Calculated properties

Within v2-sregTM, monoclinic LaYIr2Al in C2, no. 5 is found to have a calculated energy gap of 0.00 eV.

rhombohedral SrLaPSe in R3m, no. 160 was studied in LDA, where its calculated energy gap equals 0.90 eV.

Within DD-PBE0, orthorhombic silicon ditelluride in Ibam, no. 72 is found to have a calculated energy gap of 1.25 eV.

orthorhombic LaScNi2Al4 in Amm2, no. 38 was studied in HISS+SOC, where its calculated energy gap equals 0.00 eV.

Within HSE06, monoclinic K2AcLaO4 in P2/m, no. 10 is found to have a calculated energy gap of 4.84 eV.

cubic Ba2MgSeO6 in Fm-3m, no. 225 was studied in M06, where its calculated energy gap equals 3.62 eV.

Within HSE06, SrAlF6 in Fm-3m is found to have a calculated energy gap of 0.00 eV.

zinc-blende cadmium telluride (+3% uniaxial strain parallel to [110]) was studied in RS-DDH, where its calculated energy gap equals 1.37 eV. When unstrained CdTe (zinc blende, F-43m) is measured, the band gap is 1.5 eV.

tetragonal cadmium indium selenide in I-42m, no. 121 was studied in HSE06, where its calculated energy gap equals 1.68 eV. Measurements on CdIn2Se4 (α) find a band gap of 1.51 eV (300 K, indirect, unpolarized, absorption).

tetragonal CuRh3 in I4/mmm, no. 139 (same cell size and shape as IrRh3) was studied in PBEsol, where its calculated energy gap equals 0.00 eV.

Within vdW-DF3-opt2, monoclinic In2AlNAs2 in Cm, no. 8 is found to have a calculated energy gap of 0.00 eV.

Within HSE06, orthorhombic Zr2TiNb6 in Fmmm, no. 69 is found to have a calculated energy gap of 0.00 eV.

Within HSE06, rhombohedral InAu2Sb in R-3m, no. 166 is found to have a calculated energy gap of 0.00 eV.

Within HSE06, Ga3AlAs4 in P-43m (on the lattice of Ga3AlP4) is found to have a calculated energy gap of 1.90 eV. As measured, Ga0.75Al0.25As (alloy, F-43m) has a band gap of 1.81 eV (film, 300 K, direct, reflectivity).

Within HSE06, tetragonal Ag2CdZrS4 in I-42m, no. 121 (-1.5% (100) biaxial strain) is found to have a calculated energy gap of 2.30 eV.

Within r2SCAN, tetragonal SrTiSb in I4/mmm, no. 139 (+1% (110) biaxial strain) is found to have a calculated energy gap of 0.00 eV.